OFR2 predicts that Zr4N3 [Cmmm] (biaxially strained by +1.2% in the (001) plane) has a mean density of states in a window of roughly ±0.2 eV centred on EF of 0.427 states/eV per atom. r²SCAN gives ZrCo7 [Fm-3m] a mean density of states in a window of roughly ±0.2 eV centred on EF of 0.474 states/eV per atom, a spin polarisation of the electronic states near the Fermi level of -66.75 %, a G_Hill of 85.00 GPa, an aggregate Young's modulus Y (VRH) of 218.8 GPa, a C11 of 230.8 GPa and a C12 of 141.8 GPa. r²SCAN gives Hf3Si [Pmmn] a crystallographic density Dx of 12.20 g/cm^3, a mean nearest-neighbor separation of 2.896 Å, a lattice parameter a of 4.826 Å, a length of lattice vector b of 5.800 Å, a lattice constant c of 5.479 Å and an average distance from the Hf site to its 12 nearest neighbors of 3.018 Å. HISS predicts that InSe2 [P-3m1] has a calculated Eg of 0.00 eV.